amorphous Fe72B20W8 was studied in r2SCAN (remark: a learned potential made the glass), where its material density equals 8.681 g/cc, its average atomic coordination equals 12.1, its average bond distance equals 2.499 Å and its formation energy equals 0.0871 eV/atom.

amorphous (Ta2O5)0.626(TiO2)0.374 was studied in r2SCAN+rVV10 (remark: a learned potential made the glass), where its material density equals 6.891 g/cc, its Young's modulus E equals 97.3 GPa, its average cation coordination number equals 5.66, its average bond distance equals 1.952 Å and its formation energy equals -3.08 eV/atom.

Within r2SCAN+rVV10, amorphous B39La30Si26P5 oxide (remark: a learned potential made the glass) is found to have a material density of 3.815 g/cc, a Young's modulus E of 65.6 GPa, an average cation coordination number of 4.70, an average bond distance of 1.994 Å and a formation energy of -3.07 eV/atom.

Within r2SCAN+rVV10, amorphous La50Ti31Hf19 oxide (remark: a learned potential made the glass) is found to have a material density of 6.302 g/cc, a Young's modulus E of 97.8 GPa, an average cation coordination number of 6.57, an average bond distance of 2.289 Å and a formation energy of -3.66 eV/atom.

amorphous As10Te30Se60 (at.%) was studied in r2SCAN+rVV10 (remark: a learned potential made the glass), where its material density equals 4.839 g/cc, its Young's modulus E equals 15.5 GPa, its average atomic coordination equals 2.20, its average bond distance equals 2.532 Å and its formation energy equals 0.0752 eV/atom.

Within r2SCAN, amorphous Ni38Fe34B28 (remark: a learned potential made the glass) is found to have a material density of 7.695 g/cc, an average atomic coordination of 12.1, an average bond distance of 2.380 Å and a formation energy of -0.0688 eV/atom.

Within r2SCAN, amorphous Ti55Al26Cu12La7 (remark: a learned potential made the glass) is found to have a material density of 4.771 g/cc, an average atomic coordination of 12.0, an average bond distance of 2.905 Å and a formation energy of -0.101 eV/atom.

amorphous La₃₆.₁Hf₄O₅₅.₁N₄.₈ was studied in r2SCAN+rVV10 (remark: a learned potential made the glass), where its material density equals 6.457 g/cc, its Young's modulus E equals 79.5 GPa, its average cation coordination number equals 6.14, its average bond distance equals 2.425 Å and its formation energy equals -3.47 eV/atom.

amorphous La0.5Zr0.5O0.803N0.631 was studied in r2SCAN+rVV10 (remark: a learned potential made the glass), where its material density equals 5.807 g/cc, its Young's modulus E equals 89.6 GPa, its average cation coordination number equals 5.80, its average bond distance equals 2.336 Å and its formation energy equals -2.72 eV/atom.

Within r2SCAN, amorphous Fe55Co32Zr13 (remark: a learned potential made the glass) is found to have a material density of 7.829 g/cc, an average atomic coordination of 12.6, an average bond distance of 2.646 Å and a formation energy of 0.00894 eV/atom.

amorphous Ta0.45Si0.35La0.2O1.199N0.618 was studied in a learned potential, where its mass density ρ_m equals 6.123 g/cc, its total atom concentration equals 70.70 atoms/nm³ and its average cation coordination number equals 5.335.

amorphous Mo54Ti10W6B30 was studied in r2SCAN (remark: a learned potential made the glass), where its material density equals 8.985 g/cc, its average bond distance equals 2.661 Å and its formation energy equals -0.0542 eV/atom.

Within r2SCAN+rVV10, amorphous (SiO2)0.625(Al2O3)0.15(Y2O3)0.1(CaO)0.125 (remark: a learned potential made the glass) is found to have a material density of 3.048 g/cc, a Young's modulus E of 85.4 GPa, an average cation coordination number of 4.62, an average bond distance of 1.907 Å and a formation energy of -3.21 eV/atom.

amorphous Ge20Sb12Se68 was studied in r2SCAN+rVV10 (remark: a learned potential made the glass), where its material density equals 4.457 g/cc, its Young's modulus E equals 15.7 GPa, its average atomic coordination equals 2.55, its average bond distance equals 2.450 Å and its formation energy equals -0.177 eV/atom.

Within r2SCAN+rVV10, amorphous (ZrO2)0.526(TiO2)0.421(Bi2O3)0.053 (remark: a learned potential made the glass) is found to have a material density of 5.320 g/cc, a Young's modulus E of 124 GPa, an average cation coordination number of 6.14, an average bond distance of 2.086 Å and a formation energy of -3.34 eV/atom.

Within r2SCAN, amorphous Ca70La20Mg10 (at.%) (remark: a learned potential made the glass) is found to have a material density of 2.406 g/cc, an average atomic coordination of 12.3, an average bond distance of 3.841 Å and a formation energy of 0.0787 eV/atom.

amorphous (ZrO2)0.4(HfO2)0.286(La2O3)0.143(TiO2)0.171 was studied in r2SCAN+rVV10 (remark: a learned potential made the glass), where its material density equals 6.403 g/cc, its Young's modulus E equals 112 GPa, its average cation coordination number equals 6.46, its average bond distance equals 2.207 Å and its formation energy equals -3.67 eV/atom.

Within r2SCAN+rVV10, amorphous (SiO2)0.54(GeO2)0.46 (remark: a learned potential made the glass) is found to have a material density of 2.829 g/cc, a Young's modulus E of 55.3 GPa, an average cation coordination number of 4.02, an average bond distance of 1.678 Å and a formation energy of -2.40 eV/atom.

amorphous Fe67Y20B13 was studied in r2SCAN (remark: a learned potential made the glass), where its material density equals 6.343 g/cc, its average atomic coordination equals 11.7, its average bond distance equals 2.708 Å and its formation energy equals 0.0706 eV/atom.

Within r2SCAN+rVV10, amorphous Ge8Sb30Se62 (remark: a learned potential made the glass) is found to have a material density of 4.933 g/cc, a Young's modulus E of 17.6 GPa, an average atomic coordination of 2.53, an average bond distance of 2.568 Å and a formation energy of -0.199 eV/atom.

Within r2SCAN+rVV10, amorphous (Bi2O3)0.528(PbO)0.211(Nb2O5)0.098(WO3)0.163 (remark: a learned potential made the glass) is found to have a material density of 7.752 g/cc, a Young's modulus E of 39.4 GPa, an average cation coordination number of 5.25, an average bond distance of 2.230 Å and a formation energy of -1.71 eV/atom.

Within r2SCAN, amorphous Fe43Co34Ta8B15 (remark: a learned potential made the glass) is found to have a material density of 9.049 g/cc, an average atomic coordination of 12.2, an average bond distance of 2.504 Å and a formation energy of 0.0160 eV/atom.

amorphous (ZnO)0.58(GeO2)0.22(WO3)0.2 was studied in r2SCAN+rVV10 (remark: a learned potential made the glass), where its material density equals 5.562 g/cc, its Young's modulus E equals 64.5 GPa, its average cation coordination number equals 4.49, its average bond distance equals 1.907 Å and its formation energy equals -1.83 eV/atom.

Within r2SCAN+rVV10, amorphous Ti73Bi19W8 oxide (remark: a learned potential made the glass) is found to have a material density of 5.395 g/cc, a Young's modulus E of 93.7 GPa, an average cation coordination number of 5.70, an average bond distance of 2.024 Å and a formation energy of -2.89 eV/atom.